First-principles data

zinc-blende GeSi in F-43m, Mg on Si's site, ordered model, neutral, 2 unpaired electrons, 1e20 defects/cm³ by r²SCAN + T-matrix and Boltzmann transport (remark: this method missed its lab check; leaves out scattering by the defect's spin or reorientation; the change in the bonds probably reaches beyond the atoms calculated; rough, as its electronic state depends on the k-points; the real, disordered material conducts heat much less well; sensitive to a small gap between the defect's levels) → average inverse relaxation time for phonon-defect scattering at 0.5 THz 0.048 ns⁻¹, average inverse relaxation time for phonon-defect scattering at 1 THz 0.86 ns⁻¹, average inverse relaxation time for phonon-defect scattering at 1.5 THz 6.1 ns⁻¹, average inverse relaxation time for phonon-defect scattering at 2 THz 100 ns⁻¹, average inverse relaxation time for phonon-defect scattering at 3 THz 100 ns⁻¹, average inverse relaxation time for phonon-defect scattering at 4 THz 83 ns⁻¹
beta-gallia, Be_Ga, tetrahedral Ga position, defect charge +1, defect conc. 1E20/cm³, carrier–phonon scattering omitted by r²SCAN + T-matrix and Boltzmann transport (remark: this method missed its lab check on dopants that give free carriers; the defect's scattering is probably a little low; the longest shear waves are probably too slow) → average inverse relaxation time for phonon-defect scattering at 1 THz 1.3 ns⁻¹
wurtzite ZnO in P63mc, Br on O's site, charge +1, no free-carrier scattering, 1e20 defects/cm³ by HSE06 (partly with r²SCAN force constants) + T-matrix and Boltzmann transport (remark: the same calculation in r2SCAN missed its lab check on dopants that give free carriers; the defect's scattering is probably a little low) → average inverse relaxation time for phonon-defect scattering at 1.5 THz 5.6 ns⁻¹, average inverse relaxation time for phonon-defect scattering at 2 THz 77 ns⁻¹, average inverse relaxation time for phonon-defect scattering at 3 THz 58 ns⁻¹, average inverse relaxation time for phonon-defect scattering at 4 THz 61 ns⁻¹
IGZO in #160, Sr_Ga, ordered model, q = -1, n_def = 1×10²⁰ cm⁻³, without phonon-carrier scattering by HSE06 (partly with r²SCAN force constants) + T-matrix and Boltzmann transport (remark: the same calculation in r2SCAN missed its lab check on dopants that give free carriers; the defect's scattering is probably a little low; the real, disordered material conducts heat much less well) → average inverse relaxation time for phonon-defect scattering at 0.5 THz 0.022 ns⁻¹, average inverse relaxation time for phonon-defect scattering at 1 THz 0.41 ns⁻¹, average inverse relaxation time for phonon-defect scattering at 1.5 THz 3.3 ns⁻¹, average inverse relaxation time for phonon-defect scattering at 2 THz 64 ns⁻¹, average inverse relaxation time for phonon-defect scattering at 3 THz 73 ns⁻¹, average inverse relaxation time for phonon-defect scattering at 4 THz 73 ns⁻¹